r²SCAN gives the (10-11) surface of Ti4C (R-3m) (10.3 Å film) a work function of 3.1 eV.
rVV10 predicts that bismuth replacing titanium (Bi(Ti)) in ZrTiSe4 (P2/m) (1 out of 4) has a density of states within about 0.4 eV of the Fermi level of 0.287 states/eV per atom.
HSE06 gives Sr4CaS5 (100) (I4/mmm) (thickness t = 4.2 Å) a mean distance to the nearest neighbour of 2.769 Å, a distance between the film's outermost nuclei of 2.482 Å and a shortest distance between two atoms of 2.680 Å.
PBEsol gives a neutral vacant hafnium site (Va(Hf)) (site 5 of 5) in TiHf5NbC7 (Cm) (42 atoms/cell) a density of states within about 0.4 eV of the Fermi level of 0.337 states/eV per atom.
r2SCAN+SOC gives a neutral Ta vacancy (next to 6 Mo, 2 Nb and 6 Ta) in Ta4NbMo3 (Pmmm) (32-atom cell, from the pure elements) a formation energy of 4.2 eV.
r²SCAN predicts that a neutral germanium antisite on the platinum site (Ge(Pt)) in PtGaGe (F-43m) (relative to the pure elements, supercell of 24 atoms) (remark: doubtful) has a formation energy of 2.3 eV.
r2SCAN+SOC predicts that Y5Bi4S (110) (I4/m) (thickness t = 20.4 Å) has a work function of 3.7 eV.
r2SCAN+rVV10 gives rhenium replacing manganese (Re(Mn)) in Heusler MnCu2In (1 out of 8) (remark: doubtful) a net spin moment of the cell of 29.04 μB.